Computed values

## CdTe (F-43m, #216), fully relaxed (111)[-1-12] shear deformation
r2SCAN results
shear modulus G at small strain: 10.5 GPa

## BN (P63/mmc), layered hexagonal structure, in shear on (0001) along [1-100], other stresses relaxed
r²SCAN+rVV10 results
shear modulus G at small strain: 6.2 GPa